r2SCAN shifted to the HSE06 gap predicts that YSc2AlS6 (R3) has a refractive index for 589 nm light polarised normal to the c axis of 2.73 and a c-axis refractive index at 589 nm of 2.72.

r2SCAN+rVV10 shifted to the HSE06 gap gives C2H6O6S2Zn (Cc) a 589 nm refractive index along an indicatrix axis inclined at 3° to a of 1.69, a refractive index at 589 nm for light polarized along b of 1.71 and a principal refractive index at 589 nm (axis nearly normal to the ab plane) of 1.73.

r2SCAN shifted to the HSE06 gap predicts that BaK2NpO5 (Immm, No. 71) has a refractive index n along [100] at λ = 589 nm of 1.85, a refractive index at 589 nm for light polarized along b of 1.91 and a c-axis refractive index at 589 nm of 1.85.

r2SCAN+rVV10 shifted to the HSE06 gap predicts that Lu2S2Se (Immm, No. 71) has a refractive index n along [100] at λ = 589 nm of 2.68, a refractive index at 589 nm for light polarized along b of 2.53 and a c-axis refractive index at 589 nm of 2.58.

r2SCAN+rVV10 shifted to the HSE06 gap gives Ag2BaGeS3Te (P1, No. 1) a 589 nm refractive index along an indicatrix axis inclined at 30° to a of 2.66, a n (λ = 589 nm, E at 18° to b) of 2.86 and a refractive index n for 589 nm light polarised at 50° to the c axis of 2.96.

r2SCAN+U shifted to the HSE06 gap gives AgCaF6Ni (C2/c, No. 15) a refractive index at 589 nm for light polarized along b of 2.14, a 589 nm refractive index along an indicatrix axis inclined at 20° to a of 2.26 and a refractive index n for 589 nm light polarised at 20° to the c axis of 2.26.

r2SCAN+U shifted to the HSE06 gap predicts that O6Si2V (Pbca, No. 61) has a refractive index n along [100] at λ = 589 nm of 1.88, a refractive index at 589 nm for light polarized along b of 1.95 and a c-axis refractive index at 589 nm of 1.93.

r2SCAN+rVV10 shifted to the HSE06 gap predicts that ClCs2I3Sn (Immm, No. 71) has a refractive index n along [100] at λ = 589 nm of 2.14, a refractive index at 589 nm for light polarized along b of 2.46 and a c-axis refractive index at 589 nm of 2.20.